First-principles data

r²SCAN gives Ti6Si2S (P-62m) a mean Ti Bader volume of 11.8 Å^3, a mean Si Bader volume of 22.9 Å^3 and a mean S Bader volume of 19.1 Å^3. r²SCAN gives Na3MnV2Se6 (C2/m) a mean Na Bader volume of 9.3 Å^3, a mean Mn Bader volume of 11.1 Å^3, a mean V Bader volume of 11.1 Å^3 and a mean Se Bader volume of 31.8 Å^3. r²SCAN gives Pd3GeSe (Pmc21) a mean Pd Bader volume of 17.4 Å^3, a mean Ge Bader volume of 15.3 Å^3 and a mean Se Bader volume of 23.6 Å^3. r²SCAN predicts that CrRh2Se4 (C2/m) has a mean Cr Bader volume of 11.1 Å^3, a mean Rh Bader volume of 15.6 Å^3 and a mean Se Bader volume of 23.2 Å^3. r²SCAN predicts that MnAlCm3S7 (P63) has a mean Mn Bader volume of 10.7 Å^3, a mean Al Bader volume of 5.0 Å^3, a Bader basin volume averaged over Cm sites of 19.3 Å^3 and a mean S Bader volume of 26.5 Å^3. r2SCAN+U predicts that Cu6MgOF11 (P1) has a mean Cu Bader volume of 10.3 Å^3, a mean Mg Bader volume of 4.8 Å^3, a mean O Bader volume of 11.5 Å^3 and a mean F Bader volume of 12.9 Å^3. r²SCAN predicts that Li2AgIn8 (P4/mmm) has a mean Li Bader volume of 4.2 Å^3, a mean Ag Bader volume of 22.0 Å^3 and a mean In Bader volume of 28.5 Å^3. r²SCAN predicts that Nb5V2Mo5 (C2/m) has a mean Nb Bader volume of 15.6 Å^3, a mean V Bader volume of 12.0 Å^3 and a mean Mo Bader volume of 18.3 Å^3. r²SCAN gives AgInS2 (R-3m) a mean Ag Bader volume of 18.5 Å^3, a mean In Bader volume of 15.1 Å^3 and a mean S Bader volume of 23.1 Å^3. r²SCAN gives Ba2Ag3InGe4 (P-4m2) a mean Ba Bader volume of 26.4 Å^3, a mean Ag Bader volume of 22.3 Å^3, a mean In Bader volume of 23.0 Å^3 and a mean Ge Bader volume of 23.7 Å^3. r²SCAN gives LaGeF (Cmcm) a mean La Bader volume of 20.7 Å^3, a mean Ge Bader volume of 25.9 Å^3 and a mean F Bader volume of 13.0 Å^3. r2SCAN+rVV10 predicts that Cs2ThBr6 (P-3m1) has a mean Cs Bader volume of 39.1 Å^3, a mean Th Bader volume of 21.0 Å^3 and a mean Br Bader volume of 39.9 Å^3. r2SCAN+U predicts that BiCuCr2O8 (I-4m2) has a mean Bi Bader volume of 15.6 Å^3, a mean Cu Bader volume of 11.7 Å^3, a mean Cr Bader volume of 7.1 Å^3 and a mean O Bader volume of 14.5 Å^3. r2SCAN+rVV10 predicts that C14H8N6O4Pb (P21212) has a mean Pb Bader volume of 22.1 Å^3, a mean C Bader volume of 8.3 Å^3, a mean O Bader volume of 16.2 Å^3, a mean N Bader volume of 13.6 Å^3 and a mean H Bader volume of 4.6 Å^3. r2SCAN+rVV10 gives Ba2InSbS5 (Cmc21) a mean Ba Bader volume of 26.0 Å^3, a mean In Bader volume of 18.2 Å^3, a mean Sb Bader volume of 20.9 Å^3 and a mean S Bader volume of 30.0 Å^3. r²SCAN predicts that Ti2Zn (Cmcm) has a mean Ti Bader volume of 14.8 Å^3 and a mean Zn Bader volume of 18.6 Å^3. r²SCAN gives CaPt2Ga4 (Pnma) a mean Ca Bader volume of 12.8 Å^3, a mean Pt Bader volume of 24.4 Å^3 and a mean Ga Bader volume of 15.2 Å^3. r²SCAN predicts that YScMg4 (F-43m) has a mean Y Bader volume of 23.0 Å^3, a mean Sc Bader volume of 19.6 Å^3 and a mean Mg Bader volume of 19.2 Å^3. r2SCAN+rVV10 predicts that HgBiAs (Cmcm) has a mean Hg Bader volume of 26.9 Å^3, a mean Bi Bader volume of 27.1 Å^3 and a mean As Bader volume of 25.3 Å^3. r²SCAN predicts that Rb3TlV2O8 (P-3m1) has a mean Rb Bader volume of 24.9 Å^3, a mean Tl Bader volume of 15.0 Å^3, a mean V Bader volume of 7.5 Å^3 and a mean O Bader volume of 16.9 Å^3. r²SCAN gives ScPd3Ga2 (P-3m1) a mean Sc Bader volume of 10.0 Å^3, a mean Pd Bader volume of 18.7 Å^3 and a mean Ga Bader volume of 13.5 Å^3. r²SCAN predicts that SrRuIrGe2 (I-4m2) has a mean Sr Bader volume of 17.7 Å^3, a mean Ru Bader volume of 19.4 Å^3, a mean Ir Bader volume of 22.5 Å^3 and a mean Ge Bader volume of 18.0 Å^3. r²SCAN gives CrTiVS4 (Cm) a mean Cr Bader volume of 9.6 Å^3, a mean Ti Bader volume of 9.4 Å^3, a mean V Bader volume of 10.4 Å^3 and a mean S Bader volume of 22.5 Å^3. r2SCAN+rVV10 gives K4(Se2)(SeH)2 (C2/m) a mean K Bader volume of 22.5 Å^3, a mean H Bader volume of 8.2 Å^3 and a mean Se Bader volume of 42.3 Å^3. r²SCAN predicts that BaBiO2I (Cmcm) has a mean Ba Bader volume of 25.9 Å^3, a mean Bi Bader volume of 23.1 Å^3, a mean O Bader volume of 15.5 Å^3 and a mean I Bader volume of 47.8 Å^3. r2SCAN+U gives AcMo(PO4)2 (P-3) a mean Ac Bader volume of 21.1 Å^3, a mean Mo Bader volume of 13.1 Å^3, a mean P Bader volume of 2.8 Å^3 and a mean O Bader volume of 14.9 Å^3. r2SCAN+rVV10 gives La6PtBr10 (P-1) a mean La Bader volume of 23.8 Å^3, a mean Pt Bader volume of 40.1 Å^3 and a mean Br Bader volume of 37.5 Å^3. r²SCAN predicts that Y2CrPt4Ge3 (P-4m2) has a mean Y Bader volume of 15.4 Å^3, a mean Cr Bader volume of 12.0 Å^3, a mean Pt Bader volume of 23.5 Å^3 and a mean Ge Bader volume of 15.6 Å^3. r²SCAN gives LaCo2Zn9 (I41/amd) a mean La Bader volume of 22.1 Å^3, a mean Co Bader volume of 14.0 Å^3 and a mean Zn Bader volume of 14.7 Å^3. r²SCAN gives La2Ag4Al5 (Immm) a mean La Bader volume of 23.2 Å^3, a mean Ag Bader volume of 24.9 Å^3 and a mean Al Bader volume of 17.5 Å^3. r²SCAN gives Y3Ni2Rh7 (R-3m) a mean Y Bader volume of 14.6 Å^3, a mean Ni Bader volume of 12.6 Å^3 and a mean Rh Bader volume of 18.4 Å^3. r2SCAN+rVV10 predicts that La3ScSe6 (Pnnm) has a mean La Bader volume of 21.4 Å^3, a mean Sc Bader volume of 10.9 Å^3 and a mean Se Bader volume of 31.4 Å^3.